DFT results

| compound | system | method | remark | band position (harmonic approximation) [cm⁻¹] | harmonic wavenumber ν̃ of the deuterated analogue (D instead of H) [cm⁻¹] |
|---|---|---|---|---|---|
| α-cristobalite SiO2(101) with 4.9 single silanols per nm² | band of the skeletal bend at N bonded to two C, Hf and Zn (mixed with the skeletal bend at Hf bonded to three N and O; Zn-N stretch of N bonded to two C, Hf and Zn; one mode per cell) at the reacting site after the step Zn-O-H* + Hf(NMe2)4 → Zn-O-Hf(NMe2)3* + HNMe2 (earlier: ZnMe2 binds at O-H and loses Me as CH4, then H2O replaces the grafted group's Me with OH, releasing CH4), 1.6 nm² cell | r2SCAN+rVV10 | such values missed their lab check in r2SCAN+rVV10; the product may have lower forms | 379 | 347 |